Simulation summary

At the derived from G0W0 from r2SCAN level, GaPSe2S2 [P222, No. 16] shows a calculated E_g^dir (G0W0, no excitonic effects) of 3.24 eV.